Simulation summary

Crystal, Symmetry, Case, Theory, Remark, Result
tungstenite (WS2), No. 194, Re replacing W, r2SCAN+rVV10, the spin is unsure, N_unpaired (q = +1) 0.0; N_unpaired (q = 0) 1; N_unpaired (q = -1) 0.0
cubic SrTiO3, Pm-3m, Ru on Ti's site, r²SCAN, the spin is unsure, N_unpaired (q = +4) 0.0; N_unpaired (q = +3) 1; N_unpaired (q = +2) 2; N_unpaired (q = +1) 3; N_unpaired (q = 0) 2; N_unpaired (q = -1) 1